At the HISS+SOC level, the (100) surface of InGa3Al2As6 [C2] (6.1 Å film) shows an E_vac − E_VBM of 5.81 eV.
According to r2SCAN, Ga₅N₂As₂Sb [Cm, monoclinic] has a density of states within about 0.4 eV of the Fermi energy of 0.082 states/eV per atom.
According to HSE06, Pb₆S₂SeTe₃(010) surface [C2/m, monoclinic] (slab thickness = 19.7 Å) has an E_vac − E_VBM of 4.78 eV.
According to HSE06, Ge incorporated on the As sublattice (site 3 of 4) in In₂AlPAs₂ [P3m1, trigonal] (1 out of 16) has a theoretical energy gap between occupied and unoccupied states of 0.000 eV.
At the r2SCAN level, substitutional Nb in hcp Ag (6.25% Nb-doped) shows a length of lattice vector a of 2.891 angstrom, a cell parameter along the c axis of 4.796 angstrom and a mean dopant–neighbour distance over the 12 closest atoms of 2.897 angstrom.
At the r2SCAN level, a neutral Te vacancy defect (next to 2 Ga and 1 In) in InGaTe₃ [P1, triclinic] (vs. pure elements, 30 atoms/cell) shows a ΔEf of 2.40 eV.
At the rigid-ion Morse (force field) level, ZnSnO₃ [Pnc2, orthorhombic] shows a cell volume per atom of 10.9 Å³ per atom.
At the LDA+U level, S incorporated on the Br sublattice (next to 1 Mn) in Rb₂MnBr₄ [I4/mmm, tetragonal] (1 out of 16) shows a net spin magnetisation per cell of 1 Bohr magnetons and a highest spin magnetic moment among all atomic sites of 4.534 Bohr magnetons.
According to PBEsol, Si substituting for Ga (site 2 of 2) in InGa4Te7 [Pmn21] (1 in 8) has a theoretical largest gap near EF of 0.714 eV and a theoretical energy gap between occupied and unoccupied states of 0.000 eV.
According to r²SCAN+D3(BJ)-ATM+SOC, Ag₈In₃(100) surface [C2/m, monoclinic] (slab thickness = 13.5 Å) (remark: doubtful: it includes the strain energy of another functional's geometry) has a surface energy per unit area of 1.18 J m-2.
At the SG4 level, Ga₂SeSTe [Cc, monoclinic] shows a one-third of the trace of the high-frequency dielectric tensor of 7.212 and a directionally averaged long-wavelength refractive index of 2.686.
At the HSE06 level, the (100) surface of GaB4As5 [Imm2] (6.9 Å film) shows an electron affinity χ of 4.49 eV.
According to HSE12, Ti₄SiC₂Sb(112̄0) surface [P6̄m2, hexagonal] (slab thickness = 7.8 Å) has a WF of 3.74 eV.
According to SevenNet-0 (machine-learned potential), Sr4SbAsBr2 [I-4m2] has a bulk modulus B of 40 GPa.
According to PET-MAD-S 1.6 (machine-learned potential), Cu₅Au₃In [Imm2, orthorhombic] has a vt (polycrystal) of 1.577 km/s and a Debye temperature from elastic wave velocities of 216.5 K.
At the r2SCAN level, a neutral Ni vacancy defect in NiZrF₆ [R3̄, rhombohedral] (cell size N_atoms = 32) (remark: doubtful: the result may have an error that comes from the set-up or the analysis) shows an average displacement of first-nearest-neighbor atoms away from the defect site of 0.206 angstrom.